DFT results

Task: estimate the r2SCAN meta-GGA result for an In atom (with a share of the trapped electrons; neighbours O at 2.15, 2.20, 2.35 and 2.37 Å; nearest metal Zn at 2.88 Å; 1.84 Å from the defect) at an O vacancy (charge 0; the missing O was bonded to 2 In and 1 Zn; nearest metals Zn at 1.7 Å, In at 1.8 Å, In at 2.2 Å, Zn at 2.7 Å and Zn at 3.1 Å) in amorphous InGaZnO4 (remark: a learned potential made the glass).
Answer: additional s electron count in the atom's sphere compared with its defect-free value 0.15